Calculated properties

When ferroelectric SBT is calculated with r2SCAN meta-GGA, the theoretical band-gap energy is 2.9 eV. As measured, it has a band gap of 3.94 eV (photoconductivity).

When Bi17Sc6InO36 (P1) is calculated with r2SCANh, the atomic volume is 16 Å3/atom.

We ran r2SCAN meta-GGA on the (102) surface of Y4Ni3Zn (Pm) (no spin) and found that its surface energy σ is 1.2 J m-2.

We ran r2SCAN meta-GGA on the (11-20) surface of Ba2BiNbO6 (R-3) and found that its ionisation energy is 5.7 eV.